Computed values

compound, symmetry, case, method, remark, ZFS parameter D (spin-spin only) [MHz], magnitude of the zero-field splitting parameter E (spin-spin contribution only) [MHz]
alpha-Al2O3, R-3c, "C on O's site next to Ga on Al's site, charge 0, spin 1, about C1 symmetry", DD-PBE0 on HSE06 geometries, such values missed their lab check; not corrected for spin contamination; values under 150 MHz may be the supercell's, 21545, 147